Calculated properties

the reaction Al(C2H5)F2* → Al(C2H5)F* + F* on Al-terminated RuAl(100) by harmonic transition-state theory on rev-vdW-DF2 (remark: this method missed its lab check on barriers) → decadic logarithm of the forward rate coefficient in s⁻¹ at 200 °C 2.0, decadic logarithm of the forward rate coefficient in s⁻¹ at 300 °C 3.9, decadic logarithm of the forward rate coefficient in s⁻¹ at 400 °C 5.3, log10 of the reverse rate coefficient in s⁻¹ per surface site at 300 °C, for unit coverages of the reacting species 10.3, log10 of the reactive sticking coefficient at 300 °C 0.0